Computed values

* O-deficient Y-doped monoclinic ZrO₂ (P21/c), 6.25% of cations replaced by Y, 1.56% of O sites vacant to balance the dopant and 3.12% more vacant and uncompensated, fully relaxed, single Zr₃₀Y₂O₆₁ SQS: r²SCAN+rVV10 Y effective coordination number 6.8, mean bond distance of Y to its bonded neighbours 2.269 Å, Zr effective coordination number 6.3, mean bond distance of Zr to its bonded neighbours 2.135 Å, O effective coordination number 3.4, mean bond distance of O to its bonded neighbours 2.142 Å
* polar orthorhombic (Pca21) ZrO₂ with Y on 12.5% of the cation sites and compensating vacancies on 3.12% of the O sites, with the dopants filling adjacent cation planes in turn, normal to the polar phase's b axis, variable-cell relaxation to zero stress, Zr₂₈Y₄O₆₂ supercell: r²SCAN+rVV10 (remark: the polar phase is strongly distorted) Y effective coordination number 6.9, mean bond distance of Y to its bonded neighbours 2.288 Å, Zr effective coordination number 6.5, mean bond distance of Zr to its bonded neighbours 2.141 Å, O effective coordination number 3.4, mean bond distance of O to its bonded neighbours 2.154 Å